DFT results

We ran PBEsol on NaSbTe2 (R-3m) (+1.2% uniaxial strain along [0001]) (remark: doubtful) and found that its mh* (harmonic average over directions) is 0.468 m_e.

When Ga6PAs5 (Cm, No. 8) is calculated with PBE, the mh* (harmonic average over directions) is 0.064 m_e.

When GaScSi2O7 (C2) is calculated with PW91, the mh* (harmonic average over directions) is 2.164 m_e.

When In2BN3 (P63mc) is calculated with r2SCAN, the mh* (harmonic average over directions) is 0.247 m_e.